Simulation summary

rev-vdW-DF2 run on Al(hfac) adsorbed on Ir(111), hfac: hexafluoroacetylacetonate finished: net Bader charge of the adsorbate = 0.61 e, ΔΦ (after minus before adsorption) at one adsorbate per 1.61 nm² = -0.12 eV, highest-frequency harmonic mode of the adsorbate = 3043 cm-1
rev-vdW-DF2 run on cyclo-C(C)CHCHCHCH adsorbed on Mo(110) finished: net Bader charge of the adsorbate = -1.68 e, ΔΦ (after minus before adsorption) at one adsorbate per 1.12 nm² = -0.48 eV, highest-frequency harmonic mode of the adsorbate = 3114 cm-1